Calculated properties

Ag2InGaTe4 in I-42m | r2SCAN | lowest optical phonon at the zone centre (negative if imaginary) 31.81 cm⁻¹ | mean lattice thermal conductivity at 300 K 1.978 W/(m K) | lattice thermal conductivity across the c axis at 300 K 2.136 W/(m K) | lattice thermal conductivity along the c axis at 300 K 1.662 W/(m K) | mean lattice thermal conductivity at 300 K with a single isotope of each element 1.990 W/(m K)
tetragonal Zr5TaIr2 in P-4m2, with the lattice vectors of Ti5TaIr2 | PBEsol | calculated band gap 0.00 eV
WC-type molybdenum mononitride | PET-OMat-S (machine-learned potential) | lowest optical phonon at the zone centre (negative if imaginary) 372.6 cm⁻¹
tetragonal Ir4PdAuZn6 in I4/mmm, uniaxially strained by +2% along [001], zero transverse strain | HSE06 | calculated band gap 0.00 eV